Simulation summary

formula  system  theory  remark  result
(11-20) facet of α-AlF3  ligand transfer F* + AlCl(CH3)2 → CH3* + AlFCl(CH3), which hands CH3 to a top Al atom (originally bonded to 5 F), surface unit cell of 1.39 nm²  RPBE//r²SCAN+rVV10  not checked against measurements  energy of the most stable bound state found, relative to the separated reactants -1.61 eV; E(separated products) − E(most strongly bound state found) 1.55 eV
surface reaction SiHBr_ads → SiH_ads + Br_ads on single-crystal Mo(321)  -  rev-vdW-DF2  this method missed its lab check; no saddle, as the path falls straight to the products  proposed-path barrier height above the adsorbed initial state 0.12 eV